formula  case  method  remark  removal energy (at the easiest site found, with any ligands taken from the surface) [eV]
AlN(0001) having three Al–NH2 and one Al–NH3 per four top-layer Al atoms, with 6.0 Al–NH2 per nm² then converted to Al–F  removal of one surface atom as AlF3(g), 1.00 nm² cell  RPBE//r²SCAN+rVV10  not checked against measurements; an upper bound; the polar slab has an unscreened field  6.67
initially bare Al(100), after adsorbing 0.8 F per nm²  removal of one surface atom as AlF(g), 1.27 nm² cell  rev-vdW-DF2//r²SCAN+rVV10  not checked against measurements; an upper bound  1.87
Si0.5Ge0.5(100)-(2×1), one H per dimer atom, with 2.4 HCl nm⁻² adsorbed  removal of one surface atom as SiCl3(g), 1.23 nm² cell  RPBE//r²SCAN+rVV10  not checked against measurements; a rebuilt layer, which a real surface needn't reach; an upper bound; one random arrangement of the alloy  2.19
F/Ir(111) with 11.8 F atoms nm⁻² adsorbed on the originally clean surface  removal of one surface atom as IrF4(g), 0.76 nm² cell  RPBE//r²SCAN+rVV10  not checked against measurements; an upper bound  2.22
Br/Cu(100) with 11.8 Br atoms nm⁻² adsorbed on the originally clean surface  removal of one surface atom as CuBr(g), 1.01 nm² cell  r²SCAN+rVV10  not checked against measurements; a rebuilt layer, which a real surface needn't reach; an upper bound  2.64
amorphous SiO2 with free OH (rearranged, 5.5 HCl adsorbed per nm²)  removal of one surface atom as H2O(g), 1.45 nm² cell  rev-vdW-DF2//r²SCAN+rVV10  not checked against measurements; a rebuilt layer, which a real surface needn't reach; an upper bound; one patch of a glass that a learned potential made  0.63
initially bare wurtzite ZnO(10-10) with 4.5 O per 100 Å² each replaced by 2 F  removal of one surface atom as ZnF2(g), 1.34 nm² cell  HSE06//r²SCAN+rVV10  not checked against measurements; an upper bound  2.96
rearranged form of fluorinated β-Ga2O3(010), with terminal F and bridging F, after replacing 1.5 O per nm² by 2 F each  removal of one surface atom as GaF3(g), 1.37 nm² cell  RPBE//r²SCAN+rVV10  not checked against measurements; an upper bound  1.30
TiN(111), with a full layer of O in the places of the next N, after adsorbing 9.7 Cl per nm²  removal of one surface atom as TiCl4(g), 0.93 nm² cell  RPBE//r²SCAN+rVV10  not checked against measurements; a rebuilt layer, which a real surface needn't reach; an upper bound  1.82
initially bare Ru(10-10), after adsorbing 13.1 O per nm²  removal of one surface atom as Ru(g), 0.92 nm² cell  RPBE//r²SCAN+rVV10  not checked against measurements; an upper bound; r2SCAN+rVV10's magnetism here may be an artefact  7.12
Si(111), with one Cl on each top Si atom, after adsorbing 3.5 Cl per nm²  removal of one surface atom as SiCl2(g), 1.15 nm² cell  rev-vdW-DF2//r²SCAN+rVV10  not checked against measurements; a rebuilt layer, which a real surface needn't reach; an upper bound  1.53
originally adsorbate-free amorphous InGaZnO4 following oxygen-to-chlorine exchange (0.9 O removed per nm², 2 Cl added per O removed)  removal of one surface atom as ZnCl2(g), 1.16 nm² cell  RPBE//r²SCAN+rVV10  not checked against measurements; an upper bound; one patch of a glass that a learned potential made  2.78
F-containing a-HfO2 with 3.3 HF/nm² adsorbed (rearranged structure)  removal of one surface atom as H2O(g), 1.20 nm² cell  rev-vdW-DF2//r²SCAN+rVV10  not checked against measurements; a rebuilt layer, which a real surface needn't reach; an upper bound; one patch of a glass that a learned potential made  1.34
fluorinated α-Al2O3 (0001) surface with 15.3 bridging F/nm², after uptake of 0.7 HF/nm²  removal of one surface atom as AlF3(g), 1.37 nm² cell  RPBE//r²SCAN+rVV10  not checked against measurements; an upper bound  1.90
hydroxylated bixbyite In2O3(111), with 3.4 bridging OH per nm², after adsorbing 0.6 HCl per nm²  removal of one surface atom as H2O(g), 1.78 nm² cell  rev-vdW-DF2//r²SCAN+rVV10  not checked against measurements; a rebuilt layer, which a real surface needn't reach; an upper bound  1.04
rearranged form of amorphous Si3N4 with NH2 and NH, after adsorbing 6.9 HCl per nm²  removal of one surface atom as SiCl4(g), 1.16 nm² cell  HSE06//r²SCAN+rVV10  not checked against measurements; a rebuilt layer, which a real surface needn't reach; an upper bound; one patch of a glass that a learned potential made  3.24
O/W(110) with 4.7 O atoms nm⁻² adsorbed on the originally clean surface  removal of one surface atom as WO2(g), 0.85 nm² cell  rev-vdW-DF2//r²SCAN+rVV10  not checked against measurements; an upper bound  9.73